Simulation summary

Calculations on PtIn6 (P4/mmm) with SevenNet-0 (machine-learned potential) (remark: without LO-TO splitting) yield an ω_max(Γ) of 126 cm-1.
With r²SCAN, we obtain for Ta2WSiC4 (P3m1) (+1.6% equibiaxial strain in (0001)) (remark: without LO-TO splitting) an ω_max(Γ) of 714 cm-1.